Calculated properties

formula	space group	system	functional	remark	result	lab value
intermetallic Pd$_{2}$AlSn	P2$_{1}$/c, #14	superlattice period 2 + 2	MACE-MPA-0 (machine-learned potential)	-	shear modulus (Hill average) 35.86 GPa; Young's modulus (Hill average) 95.55 GPa; Poisson's ratio (Hill average) 0.332; longitudinal speed of sound in a polycrystal 4.129 km/s; transverse speed of sound in a polycrystal 2.069 km/s; elastic Debye temperature 264.8 K	-
Au$_{3}$GaTe$_{2}$Se$_{2}$	Fmm2, #42	superlattice period 1 + 1	PET-OMat-S (machine-learned potential)	-	shear modulus (Hill average) 12.23 GPa; Young's modulus (Hill average) 34.23 GPa; highest zone-centre vibration of the computed cell 210.1 cm⁻¹; Poisson's ratio (Hill average) 0.400; longitudinal speed of sound in a polycrystal 3.046 km/s; transverse speed of sound in a polycrystal 1.244 km/s	-
SrO	P63/mmc	-	WC	-	shear modulus (Hill average) 51.44 GPa; Young's modulus (Hill average) 130.7 GPa; elastic constant C11 165.8 GPa; elastic constant C12 73.45 GPa; elastic constant C13 34.08 GPa; elastic constant C33 242.5 GPa	SrO (Fm-3m): shear modulus = 58.7 GPa; SrO (cubic, Fm-3m): Young's modulus = 143 GPa (polycrystal, 293 K, isotropic average from single-crystal data)
Yb$_{2}$Eu$_{2}$Bi$_{2}$O (ytterbium europium bismuth oxide)	I4/mmm, #139	superlattice period 1 + 1	SevenNet-l3i5 (machine-learned potential)	-	shear modulus (Hill average) 18.45 GPa; Young's modulus (Hill average) 49.17 GPa; elastic constant C11 87.30 GPa; elastic constant C12 39.19 GPa; elastic constant C13 31.92 GPa; elastic constant C33 66.36 GPa	-
AgGaS$_{2}$ (silver gallium disulfide)	P$\bar{4}$m2, #115	-	HSE06	-	shear modulus (Hill average) 23.96 GPa; Young's modulus (Hill average) 64.07 GPa; elastic constant C11 110.8 GPa; elastic constant C12 28.39 GPa; elastic constant C13 53.61 GPa; elastic constant C33 97.68 GPa	AgGaS2 (I-42d): shear modulus = 19 GPa, Young's modulus = 52 GPa
ordered Ba$_{0.5}$Sr$_{0.5}$O	P$\bar{3}$m1, #164	superlattice period 2 + 2	rigid-ion Morse (force field)	-	shear modulus (Hill average) 30.93 GPa; Young's modulus (Hill average) 79.77 GPa; Poisson's ratio (Hill average) 0.290; longitudinal speed of sound in a polycrystal 4.306 km/s; transverse speed of sound in a polycrystal 2.343 km/s; elastic Debye temperature 292.0 K	-
intermetallic MoNi$_{3}$Pd$_{4}$	P$\bar{4}$m2, #115	-	EAM (force field)	-	shear modulus (Hill average) 36.13 GPa; Young's modulus (Hill average) 100.6 GPa; elastic constant C11 175.6 GPa; elastic constant C12 142.4 GPa; elastic constant C13 148.6 GPa; elastic constant C33 169.3 GPa	-
YCoFeSiGe	Pmn2$_{1}$, #31	superlattice period 2 + 2	PET-OMat-S (machine-learned potential)	-	shear modulus (Hill average) 81.88 GPa; Young's modulus (Hill average) 204.2 GPa; Poisson's ratio (Hill average) 0.247; longitudinal speed of sound in a polycrystal 6.087 km/s; transverse speed of sound in a polycrystal 3.529 km/s; elastic Debye temperature 468.9 K	-
intermetallic Ti$_{2}$Al$_{3}$Pt$_{3}$	R$\bar{3}$m, #166	superlattice period 1 + 1	PET-OMat-S (machine-learned potential)	-	shear modulus (Hill average) 72.02 GPa; Young's modulus (Hill average) 188.0 GPa; Poisson's ratio (Hill average) 0.305; longitudinal speed of sound in a polycrystal 4.999 km/s; transverse speed of sound in a polycrystal 2.648 km/s; elastic Debye temperature 354.2 K	-
NiMoAs$_{2}$ (nickel molybdenum arsenide)	P6$_{3}$/mmc, #194	-	MACE-MPA-0 (machine-learned potential)	-	shear modulus (Hill average) 77.00 GPa; Young's modulus (Hill average) 200.7 GPa; elastic constant C11 231.9 GPa; elastic constant C12 105.1 GPa; elastic constant C13 145.2 GPa; elastic constant C33 311.1 GPa	-
HfTiN (hafnium titanium nitride)	P2/m, #10	-	SevenNet-l3i5 (machine-learned potential)	-	shear modulus (Hill average) 55.94 GPa; Young's modulus (Hill average) 151.2 GPa; highest zone-centre vibration of the computed cell 483.6 cm⁻¹; Poisson's ratio (Hill average) 0.351; longitudinal speed of sound in a polycrystal 5.109 km/s; transverse speed of sound in a polycrystal 2.447 km/s	-
NiZnGa	P42/mmc	-	PET-OMat-S (machine-learned potential)	-	shear modulus (Hill average) 51.39 GPa; Young's modulus (Hill average) 132.5 GPa; elastic constant C11 201.3 GPa; elastic constant C12 17.43 GPa; elastic constant C13 76.59 GPa; elastic constant C33 214.3 GPa	-
ordered Ta$_{1.5}$Nb$_{1.5}$Te	R$\bar{3}$, #148	superlattice period 2 + 2	PET-MAD-S 1.6 (machine-learned potential)	-	shear modulus (Hill average) 90.50 GPa; Young's modulus (Hill average) 230.0 GPa; Poisson's ratio (Hill average) 0.271; longitudinal speed of sound in a polycrystal 4.844 km/s; transverse speed of sound in a polycrystal 2.716 km/s; elastic Debye temperature 342.0 K	-
CrCoSi (chromium cobalt silicide)	P6$_{3}$/mmc, #194	-	PET-OMat-S (machine-learned potential)	-	shear modulus (Hill average) 70.75 GPa; Young's modulus (Hill average) 189.0 GPa; elastic constant C11 342.8 GPa; elastic constant C12 181.0 GPa; elastic constant C13 98.98 GPa; elastic constant C33 301.1 GPa	-
Pd4Ag2ZnHg	P4/mmm	1 + 1 superlattice	MACE-MPA-0 (machine-learned potential)	-	shear modulus (Hill average) 33.08 GPa; Young's modulus (Hill average) 90.63 GPa; elastic constant C11 156.8 GPa; elastic constant C12 74.28 GPa; elastic constant C13 113.7 GPa; elastic constant C33 135.3 GPa	-
intermetallic Zr$_{2}$Ti$_{2}$Ag	Cmme, #67	superlattice period 2 + 2	MACE-MPA-0 (machine-learned potential)	doubtful: it relaxed to a cell whose proportions differ from the given one's by over 8%	shear modulus (Hill average) 30.27 GPa; Young's modulus (Hill average) 82.50 GPa; Poisson's ratio (Hill average) 0.363; longitudinal speed of sound in a polycrystal 4.648 km/s; transverse speed of sound in a polycrystal 2.157 km/s; elastic Debye temperature 267.8 K	-
intermetallic Fe$_{2}$Co$_{2}$PtNi	P6mm, #183	superlattice period 1 + 1	EAM (force field)	-	shear modulus (Hill average) 44.21 GPa; Young's modulus (Hill average) 123.3 GPa; highest zone-centre vibration of the computed cell 331.1 cm⁻¹; Poisson's ratio (Hill average) 0.395; longitudinal speed of sound in a polycrystal 4.655 km/s; transverse speed of sound in a polycrystal 1.941 km/s	-
NbIrSi (niobium iridium silicide)	F$\bar{4}$3m, #216	-	r2SCAN	-	shear modulus (Hill average) 92.58 GPa; Young's modulus (Hill average) 243.4 GPa; elastic constant C11 313.3 GPa; elastic constant C12 171.9 GPa; elastic constant C44 110.9 GPa; Poisson's ratio (Hill average) 0.315	-
CsRbAg2Cd2Se4	P-4m2	1 + 1 superlattice	MACE-MPA-0+D3(BJ) (machine-learned potential)	-	shear modulus (Hill average) 12.58 GPa; Young's modulus (Hill average) 32.45 GPa; Poisson's ratio (Hill average) 0.290; longitudinal speed of sound in a polycrystal 2.702 km/s; transverse speed of sound in a polycrystal 1.469 km/s; elastic Debye temperature 161.1 K	-
LaTeO	Cmce, #64	-	SevenNet-l3i5 (machine-learned potential)	-	shear modulus (Hill average) 29.04 GPa; Young's modulus (Hill average) 76.39 GPa; highest zone-centre vibration of the computed cell 420.9 cm⁻¹; Poisson's ratio (Hill average) 0.315; longitudinal speed of sound in a polycrystal 4.039 km/s; transverse speed of sound in a polycrystal 2.099 km/s	-
CrHfN$_{2}$ (chromium hafnium nitride)	I4$_{1}$/amd, #141	-	PBEsol	-	shear modulus (Hill average) 152.3 GPa; Young's modulus (Hill average) 381.6 GPa; elastic constant C11 535.7 GPa; elastic constant C12 104.1 GPa; elastic constant C13 109.0 GPa; elastic constant C33 598.8 GPa	-
BiSeCl (bismuth selenide chloride)	P6$_{3}$mc, #186	-	PET-OMat-S+D3(BJ) (machine-learned potential)	-	shear modulus (Hill average) 12.80 GPa; Young's modulus (Hill average) 32.92 GPa; elastic constant C11 59.22 GPa; elastic constant C12 23.01 GPa; elastic constant C13 14.00 GPa; elastic constant C33 28.86 GPa	-
Ir4In3Pb3	P2/m	1 + 1 superlattice	PET-OMAD-S (machine-learned potential)	-	shear modulus (Hill average) 38.00 GPa; Young's modulus (Hill average) 103.6 GPa; Poisson's ratio (Hill average) 0.363; longitudinal speed of sound in a polycrystal 3.539 km/s; transverse speed of sound in a polycrystal 1.640 km/s; elastic Debye temperature 201.3 K	-
ordered Cr$_{2}$As$_{0.5}$P$_{0.5}$	P4/mmm, #123	superlattice period 1 + 1	r2SCAN	not the ground state; doubtful	shear modulus (Hill average) 61.55 GPa; Young's modulus (Hill average) 152.2 GPa; orbital moment of the most magnetic element -0.006 μB; Poisson's ratio (Hill average) 0.237; longitudinal speed of sound in a polycrystal 5.674 km/s; transverse speed of sound in a polycrystal 3.332 km/s	-